a collision-limit estimate on r²SCAN-D4//PBE0-D3(BJ) gives the gas-phase reaction Ta(NEt)Cl3 → Ta(NEt)Cl2 + Cl (remark: not checked against measurements) a log₁₀ of the upper-bound high-pressure-limit rate coefficient in s⁻¹ at 200 °C of -35.5, a log₁₀ of the upper-bound high-pressure-limit rate coefficient in s⁻¹ at 300 °C of -26.3 and a log₁₀ of the upper-bound high-pressure-limit rate coefficient in s⁻¹ at 400 °C of -19.9.
HSE06 gives a Nb-for-Si substitution in zircon-type ZrSiO$_4$ (remark: this method missed its lab check on levels) a FWHM at 300 K of the luminescence from hole capture by a centre of charge 0 of 0.76 eV.
r²SCAN + T-matrix and Boltzmann transport gives a Sb-for-Ga substitution in GaAs (neutral, defect concentration 1 × 10²⁰ cm⁻³) (remark: this method missed its lab check; rough, as its electronic state depends on the k-points) a κ$_L$ (300 K, defect mass perturbation only) of 35.0 W/m·K and a lattice thermal conductivity κ$_L$ at 300 K including only the force-constant perturbation of the defect of 16.3 W/m·K.
PBE0-D3(BJ)//ωB97X-D3(BJ) predicts that the gas-phase dissociative ionization e⁻ + MoO2Cl2(OH2) → MoO2Cl2 + H2O⁺ + 2 e⁻ (remark: not checked against measurements) has a 0 K thermochemical threshold energy of 12.70 eV.
HSE06 on r²SCAN geometries predicts that an O atom (bonded to 2 In and 1 Zn; 4.00 Å from the defect) at an O vacancy holding two H (charge +2; as one H on metal and a hydroxyl; the missing O was bonded to 2 Ga and 1 Zn; nearest metals Ga at 1.8 Å, Zn at 2.0 Å, Ga at 2.7 Å, Zn at 3.1 Å and Zn at 3.6 Å) in amorphous InGaZnO4 of low density (5.24 g/cm³) (remark: such values missed their lab check; a learned potential made the glass) has a NQCC C_Q for ¹⁷O of -3.12 MHz.
ωB97M-V//ωB97X-D3(BJ) predicts that OsOCl$_2$ → OsOCl + Cl (gas phase) (remark: not checked against measurements; includes a large, rough spin-orbit shift) has a 0 K bond dissociation energy of 3.71 eV.
ωB97M-V//ωB97X-D3(BJ) gives the gas-phase dissociation YCl2I → YCl2 + I (remark: not checked against measurements) a 0 K bond dissociation energy of 3.81 eV.
RPBE//rev-vdW-DF2 gives H$_2$(a) → 2 H(a) over Mo(321) predosed with H to 13.5 atoms/nm² (1.11 nm² of surface per periodic cell) (remark: not checked against measurements) a reaction energy for separately adsorbed reactants and products of -0.59 eV.
HSE06 on r²SCAN geometries predicts that an O atom (neighbours In at 2.05 Å (which has 4 O), Zn at 2.10 Å (4 O), Zn at 2.11 Å (4 O), In at 2.19 Å (5 O); 2.87 Å from the defect) at an O vacancy (charge +1; the missing O was bonded to 4 In; nearest metals In at 2.1 Å, In at 2.3 Å, In at 2.4 Å, In at 2.4 Å and Zn at 3.3 Å) in amorphous In-Zn oxide (In:Zn = 1:1) (remark: a learned potential made the glass; it may ionize in a larger cell; this form is never the stable one in HSE06) has a N$_s$↑ − N$_s$↓ in the atom's PAW sphere of 0.004 electrons and a p-projected spin density integrated over the atomic PAW sphere of 0.030 electrons.
r2SCAN predicts that Sn$_2$Al$_2$Ba$_3$ (Immm) (crystal structure from r²SCAN, cell edges a, b, c in order of increasing length) has a Fermi velocity averaged over the Fermi surface of 4.04 ×10⁵ m/s.
r²SCAN molecular dynamics predicts that one impact of a neutral 4 eV Xe atom on bare Pt(111) (incident at 45° from the normal, on a line that passes 1.37 Å from Pt at the top and 0.74 Å from Pt at the top, slab at 0 K, depths below the host's highest atom, negative above it) (remark: one trajectory, not a mean) has an E$_{kin}$ of the projectile at 1.3 fs of 4.06 eV, an E$_{kin}$ of the projectile at 27.2 fs of 4.09 eV, an E$_{kin}$ of the projectile at 53.7 fs of 4.11 eV, an E$_{kin}$ of the projectile at 80.2 fs of 4.03 eV, an E$_{kin}$ of the projectile at 107.3 fs of 3.71 eV and an E$_{kin}$ of the projectile at 136.3 fs of 2.38 eV.
transition-state theory on rev-vdW-DF2//r²SCAN+rVV10 gives the reaction [C5H7O2]* + Hf(OtBu)4 → OtBu* + [C5H7O2]Hf(OtBu)3* (Hf(OtBu)4 = tetrakis(tert-butoxo)hafnium) at a full inhibitor layer of acetylacetone (enol) (bound by Hacac → C5H7O2* + ½ H2; 2.7 per nm²) on bare W(110) slab (at a gas pressure of 10 Pa, in a 1.48 nm² simulation cell) (remark: not checked against measurements; from a constrained structure, not a true saddle; the final products' energy is unknown; with estimated vibrations) a log10 of the net rate per site in s⁻¹ at 150 °C, for this reaction in the absence of competing ones of -67.6, a log10 of the net rate per site in s⁻¹ at 250 °C, for this reaction in the absence of competing ones of -56.1 and a log10 of the net rate per site in s⁻¹ at 350 °C, for this reaction in the absence of competing ones of -48.3.